Calculated properties

Q: What does PBEsol on HSE06 geometries give for a chromium dopant on a gallium site (Cr_Ga) in alpha-gallium(III) nitride (charge 0, spin 3/2, about C1 symmetry)?
A: The net spin on all the Cr atoms is 2.59 electrons, the net spin on all the Ga atoms is 0.20 electrons and the net spin on all the N atoms is 0.20 electrons.

Q: What does scalar-relativistic r2SCAN give for an isolated system of one neutral silicon atom and one neutral strontium atom (lowest electronic state found)?
A: The highest occupied orbital energy (0.5 Å apart) is -3.18 eV, the highest occupied orbital energy (0.6 Å apart) is -3.94 eV, the highest occupied orbital energy (0.7 Å apart) is -3.56 eV, the highest occupied orbital energy (0.8 Å apart) is -4.20 eV, the highest occupied orbital energy (0.9 Å apart) is -3.83 eV and the highest occupied orbital energy (1 Å apart) is -3.61 eV.

Task: estimate the r²SCAN result for C diffusion along the coincidence interface of Rh(111) with Al-terminated α-Al2O3(0001) (matched at 3:1 surface cells, rotated by 30°, Al2O3 strained by -2.2% and -2.2%) (remark: this method missed its lab check; an idealized interface; the cell's two interfaces act on each other across the thin layer).
Answer: segregation energy from its most stable site in bulk Rh (negative if bound) 0.14 eV

Q: What does r²SCAN give for Nb on Si's site in α-quartz SiO2 in P3221?
A: The Bader charge of the Nb atom (defect charge +1) is 2.86 e, the Bader charge of the Nb atom (defect charge 0) is 2.45 e, the Bader charge of the Nb atom (defect charge -1) is 2.56 e and the Bader charge of the Nb atom (defect charge -2) is 2.30 e.

Task: estimate the RPBE result for Co substituting for Al at the coincidence interface of CoAl(110) with Si-terminated 3C-SiC(111) (one antisite atom per 0.90 nm², matched at 8:11 surface cells, rotated by 12.4°, SiC strained by 3.1% and -3.3%) (remark: not checked against measurements; an idealized interface, with no sites tried inside the SiC; the host has moments that may be an artifact; the interface was relaxed in a higher electronic state).
Answer: segregation energy from a substitutional site in bulk CoAl (negative if bound) (most stable site) -0.70 eV

Task: estimate the r2SCAN+rVV10 result for the reaction MoCl4* + H2 → MoHCl3* + HCl on amorphous HfO2 slab (OH density 6.7 nm⁻²) after MoCl5 → MoCl4(ads) + Cl(ads) (1.19 nm² cell) (remark: one patch of a glass that a learned potential made).
Answer: Bader charge of the reacting Mo atom at the transition state 2.15 e and Bader charge of the reacting Cl atom at the transition state -0.57 e

Task: estimate the r2SCAN-D4/SMD//B3LYP-D4 result for aqueous Hf-O scission with NH3 as the etching species (Hf(OH)3-OHf(OH)3 cluster for HfO2) (3 further explicit waters, etchant at 1 mol/L, a path on which the metal first binds the new group) (remark: this method missed its lab check; the metal has fewer neighbors than in many solids, so may react far more easily than its film; the metal may hold too few waters; ωB97M-V's barriers on metals are below measured ones; forms with a further bridge, which can be much lower, were left out).
Answer: Gibbs energy barrier at 25 °C (largest rise from the reactants or any minimum reached first) 62.1 kJ/mol and log10 of the Eyring rate per bond in s⁻¹ (25 °C, 1 mol/L of etchant) 1.9

Task: estimate the r2SCAN ΔSCF on r2SCAN+rVV10 geometries result for an S atom (in CHOS; bonded to C, and to 3 Ru of the surface) of reacted COS (turned into CHOS (with H from the slab, on Ru)) on ruthenium (0001) bearing a complete H adlayer in the fcc positions (coverage 0.99 per nm²) (remark: not checked against measurements; other products may be lower).
Answer: core-level S 2p3/2 binding-energy shift (relative to S bonded to C in gaseous COS, after adding the adsorbate-free surface's work function) -3.48 eV, initial-state part of the S 2p3/2 shift (relative to S bonded to C in gaseous COS, after adding the adsorbate-free surface's work function) 0.61 eV and final-state (screening) part of the S 2p3/2 shift (relative to S bonded to C in gaseous COS, after adding the adsorbate-free surface's work function) -4.09 eV

Q: What does PBEsol + transition-state theory with r2SCAN vibrations give for ZrSi2 (zirconium disilicide) in Cmcm (0.2 at.% excess Si) (remark: the same calculation in r2SCAN missed its lab check on diffusion in compounds; a lower path may exist)?
A: The Arrhenius activation energy at 300 °C of the net-transport (not tracer) diffusivity of Zr (along b) is 5.34 eV, the log10 of the net-transport (not tracer) diffusivity of Zr in cm²/s at 100 °C (along b) is -75.3, the log10 of the net-transport (not tracer) diffusivity of Zr in cm²/s at 300 °C (along b) is -50.1 and the log10 of the net-transport (not tracer) diffusivity of Zr in cm²/s at 400 °C (along b) is -43.1.

Q: What does DFT-LDA give for Ti-doped polar orthorhombic Hf0.5Zr0.5O2 (Pca2₁) with Ti on 6.25% of cation sites ((001) film at -2% biaxial strain, one quasi-random Hf15Zr15Ti2O64 cell, uniform polarization reversal with oxygen crossing the cation planes, through Pbcm) (remark: not checked against measurements)?
A: The energy of the reversed state relative to the start, with the dopants left in place is 0.3 meV per formula unit and the spontaneous polarization (half the charge switched along c) is 66.0 μC/cm².

Q: What does r2SCAN with HSE06 band edges + a polaron self-interaction correction give for a nickel dopant on a lead site (Ni_Pb) in macedonite (lead titanium oxide) (in the growth that favours it most, with chemical potentials relative to the elements of 0 eV for Ni and -0.26 eV for Pb) (remark: not checked against measurements)?
A: The formation energy with Fermi level at valence band top (charge +1) is -0.08 eV.

Task: estimate the r2SCAN+rVV10 result for (Ca, Zr)-codoped w-AlN with Ca on 25% and Zr on 25% of cation sites (stress-free, one quasi-random Al24Ca12Zr12N48 cell).
Answer: volume per cation site 26.16 Å³, c/a ratio 1.497 and mean internal parameter u 0.4027

Q: What does HSE06 on r2SCAN geometries give for an O atom (bonded to 2 In and 2 Zn; 3.58 Å from the defect) at an O vacancy holding two H (charge +2; as one H on metal and a hydroxyl; the missing O was bonded to 2 In and 2 Zn; nearest metals In at 2.0 Å, Zn at 2.1 Å, In at 2.7 Å, Zn at 3.3 Å and Zn at 3.4 Å) in indium zinc oxide (amorphous, 2 In per 1 Zn) (remark: such values missed their lab check; a learned potential made the glass)?
A: The quadrupole coupling C_Q of ¹⁷O is 2.78 MHz.

Task: estimate the r2SCAN+rVV10 result for O2 adsorbed on diamond(100)-(2×1) with one H on each dimer atom (coverage 0.99 per nm², intact) (remark: not checked against measurements).
Answer: adsorption energy (negative if bound) -0.11 eV

Task: estimate the transition-state theory on rev-vdW-DF2//r2SCAN+rVV10 result for the reaction [C2H5O]* + Hf(OtBu)4 → OtBu* + [C2H5O]Hf(OtBu)3 (Hf(OtBu)4 = tetrakis(tert-butoxo)hafnium) at a full inhibitor layer of ethanol (bound by EtOH → C2H5O* + ½ H2; 6.7 per nm²) on W(110) (clean surface) (1.48 nm² cell, gas at 10 Pa) (remark: not checked against measurements; from a constrained structure, not a true saddle; the final products' energy is unknown; with estimated vibrations).
Answer: log10 of the net rate per site in s⁻¹, ignoring competing reactions (150 °C) -64.6, log10 of the net rate per site in s⁻¹, ignoring competing reactions (250 °C) -53.7 and log10 of the net rate per site in s⁻¹, ignoring competing reactions (350 °C) -46.2

Q: What does HSE06 on r2SCAN geometries give for a Ga atom (neighbours O at 1.82, 1.83 and 1.90 Å; nearest metal Ga at 3.15 Å; 1.87 Å from the defect) with the most spin in its sphere at an O vacancy (charge +1; the missing O was bonded to 3 Ga; nearest metals Ga at 1.9 Å, Ga at 2.1 Å, Ga at 2.3 Å, Ga at 3.3 Å and In at 3.4 Å) in indium gallium oxide (amorphous, 1 In per 1 Ga) (remark: not checked against measurements; a learned potential made the glass; the structure isn't a minimum in HSE06; it may ionize in a larger cell; this method's Ga and In couplings were 30 to 70% too small in two measured radicals; the isotropic part lacks core polarization; this form is never the stable one in HSE06)?
A: The isotropic ⁶⁹Ga hyperfine coupling is 1669 MHz, the principal ⁶⁹Ga hyperfine value (smallest in size) is 1609 MHz, the principal ⁶⁹Ga hyperfine value (middle in size) is 1611 MHz and the principal ⁶⁹Ga hyperfine value (largest in size) is 1789 MHz.

Q: What does PBE0-D3(BJ) give for gaseous Ru(iPr-amd)2 (iPr-amd: N,N'-diisopropylacetamidinato)?
A: The dipole moment is 0.11 D, the HOMO energy is -4.79 eV, the computed HOMO-LUMO gap is 3.63 eV, the zero-point energy is 1286.3 kJ/mol, the standard entropy at 298 K is 741 J/(mol K) and the harmonic wavenumber of the strongest infrared band is 1569 cm-1.

Q: What does PBE0-D3(BJ)//ωB97X-D3(BJ) give for the reactant complex of the gas-phase abstraction Ir(MeCp)(cod) + CH3 → Ir(cyclo[C(CH2)CHCHCHCH])(cod) + CH4 (doublet; cod: 1,5-cyclooctadiene) (remark: not checked against measurements)?
A: The enthalpy at 298 K relative to the separated reactants is -7.7 kJ/mol.

Q: What does GGA-PBEsol give for Gd,Ge-codoped m-ZrO2 (P21/c), 6.25% Gd and 3.12% Ge per cation site, compensating V_O on 1.56% of O sites (stress-free, one quasi-random Zr29Gd2GeO63 cell) (remark: not checked against measurements)?
A: The energy relative to the polar Pca21 phase is -37.5 meV per formula unit.

Q: What does r2SCAN+rVV10 give for Hf0.5Zr0.5O2 in the tetragonal P42/nmc structure with Al replacing 6.25% of the cations, charge-balanced by vacancies on 1.56% of the O sites (clamped to the polar phase's (001) plane at -3% biaxial strain, in its own lowest orientation, one quasi-random Hf15Zr15Al2O63 cell) (remark: not checked against measurements; the tetragonal cell is distorted, and is tetragonal only on average)?
A: The computed band gap (counting any defect levels) is 4.48 eV.

Task: estimate the HSE06 on r2SCAN geometries result for a Zn atom (bonded to 5 O; to 4 O without the defect; 2.45 Å from the defect) at interstitial H (charge -1; as a hydroxyl; nearest metals Zn at 2.4 Å, Zn at 2.4 Å, In at 2.5 Å, Ga at 2.6 Å and In at 2.6 Å) in amorphous InGaZnO4 (cooled at 270 K/ps) (remark: such values missed their lab check; a learned potential made the glass; metals trap two of the electrons, and in HSE06 such forms are almost never as stable as charge +1).
Answer: quadrupole coupling C_Q of ⁶⁷Zn -17.6 MHz

Task: estimate the PBE0-D3(BJ) result for gaseous SiI3OCH(CH2N(CH3)2)(CH3).
Answer: Si-I distance 2.44 Å

Task: estimate the rev-vdW-DF2//r2SCAN+rVV10 result for the reaction RuCp2 → C10H9Ru* + H* (by C-H scission, with the H going to the surface's N; RuCp2 = bis(cyclopentadienyl)ruthenium) at a full inhibitor layer of acetic acid (bound by AcOH → C2H3O2* + ½ H2; 5.6 per nm²), less one molecule per cell, on clean TiN(100) (1.78 nm² cell) (remark: not checked against measurements).
Answer: transition-state energy (relative to the separated reactants) 0.97 eV, activation barrier (from the adsorbed state) 1.89 eV, shift of the transition-state energy by the inhibitor (inhibited less uninhibited surface, each at its best site) 0.55 eV and reaction energy (from the separated reactants to the adsorbed products) 0.81 eV

Task: estimate the r2SCAN on r2SCAN+rVV10 geometries result for a C atom (in C2F3O2; bonded to 2 O and C) of reacted CF3COOH (split into C2F3O2 (on Al) and H (on O)) on clean α-Al2O3(0001) (coverage 0.73 per nm²) (remark: other products may be lower).
Answer: Bader charge of C (ground state) 1.86 e

Q: What does PBEsol ΔSCF on r2SCAN geometries give for a silicon dopant on an aluminum site (Si_Al) in w-aluminium nitride (charge -1, atom: N with 1 Si at 1.80 Å and 3 Al at 1.86 to 1.98 Å, 1.8 Å from the defect) (remark: such values missed their lab check)?
A: The core-level N 1s binding-energy shift (relative to the perfect crystal) is -0.57 eV.

Task: estimate the HSE06 ΔSCF on r2SCAN+rVV10 geometries result for an F atom (bonded to Ge of the surface; F-surface Ge 1.77 Å) of reacted XeF2 (split into Xe (with no bond to the surface) and 2 × F (on Ge)) on bare Ge(100), with buckled dimers (p(2×2)) (coverage 0.78 per nm²) (remark: not checked against measurements; other products may be lower).
Answer: core-level F 1s binding-energy shift (relative to F bonded to Xe in gaseous XeF2) -2.87 eV

Task: estimate the r2SCAN+rVV10 result for the reaction SiMe3(NMe2) → SiMe3* + NMe2* (dissociative adsorption) on bare InP(110) (1.47 nm² cell) (remark: this method missed its lab check on barriers).
Answer: activation barrier (from the adsorbed state) 1.45 eV, transition-state energy (relative to the separated reactants) 0.28 eV, reverse barrier 0.85 eV and overall barrier (largest rise from any state to a later one) 1.45 eV

Q: What does ωB97M-V/SMD//B3LYP-D4 give for the aqueous cleavage of the Si-O bond of SiF-O at a corner of the cage Si4O6, whose other corners bear H (a cluster model of SiO2) by H3PO4 (3 further explicit waters, etchant at 1 mol/L, associative path) (remark: this method missed its lab check; in ωB97M-V/SMD it lies below a neighboring minimum, so is no barrier from that side)?
A: The Gibbs energy of the third transition state relative to the separated reactants (H transfer, 25 °C) is 19.5 kJ/mol.

Q: What does r2SCAN+rVV10//rev-vdW-DF2 give for the reaction Ir(EtCp)* + O* → Ir(cyclo[C(CHCH3)CHCHCHCH])* + OH* on Ir(111) (remark: this method puts whole depositions too far uphill)?
A: The reaction energy (each species adsorbed separately) is 0.33 eV.

Q: What does GGA-PBEsol give for (Li, Ti)-codoped w-AlN with Li on 4.17% and Ti on 8.33% of cation sites (stress-free, one quasi-random Al42Ti4Li2N48 cell, uniform polarization reversal through the layered hexagonal structure) (remark: the same calculation in r2SCAN+rVV10 missed its lab check; real films switch at far lower fields)?
A: The intrinsic coercive field from the path's steepest slope (forward) is 19.0 MV/cm and the intrinsic coercive field from the path's steepest slope (backward) is 18.7 MV/cm.

Q: What does LAK on r2SCAN geometries give for an O atom (bonded to 4 Zn at 1.91 to 1.97 Å) in amorphous indium gallium zinc oxide with an atomic ratio of In:Ga:Zn = 4:2:3 (defect-free, quenched sample 3) (remark: such values missed their lab check; a learned potential made the glass; the sign means little, as η is near 1)?
A: The quadrupole coupling C_Q of ¹⁷O is 1.88 MHz.

Task: estimate the CCSD(T)//ωB97X-D3(BJ) result for the gas-phase DEA reaction e⁻ + IrO → Ir⁻ + O (remark: not checked against measurements; some of this molecule's thresholds have a large triples correction; a ground state's spin is unsure).
Answer: thermochemical threshold energy at 0 K 2.97 eV